First-principles data

AsTe (Fm-3m)
functional: CHGNet 0.3.0 (machine-learned potential)
volume: 26 Å³ per atom

Au2Ag3In5Bi2 (Cm)
functional: DFT-PBEsol
volume: 23 Å³ per atom